Computed values

Task: estimate the rev-vdW-DF2//r2SCAN+rVV10 result for adsorption structure of MoF6 on bare, non-hydroxylated m-HfO2(-111) (undissociated, 0.76 molecules/nm²) (remark: not checked against measurements; at best metastable, as a reacted form is lower in r2SCAN+rVV10).
Answer: adsorption energy (negative if bound) -2.10 eV

Q: What does RPBE//rev-vdW-DF2 give for SiF2I2 on Co/Si-terminated CoSi(100) (remark: the same calculation in rev-vdW-DF2 missed its lab check)?
A: The adsorption energy (negative if bound) is -0.16 eV and the formation energy (against HF(g), SiH4(g), HI(g) and H2(g)) is -3.53 eV.

Q: What does RPBE-D3//r2SCAN+rVV10 give for octafluorocyclobutane adsorbed on a free sheet of graphene (undissociated, 0.77 molecules/nm²) (remark: not checked against measurements)?
A: The adsorption energy (negative if bound) is -0.21 eV.

Task: estimate the vdW-DF2 result for atomic H adsorbed on bare Ti(0001) (coverage 0.84 per nm²) (remark: the same calculation in r2SCAN+rVV10 missed its lab check).
Answer: adsorption energy (negative if bound) -3.44 eV and adsorption energy (against half a free H2 molecule) -0.99 eV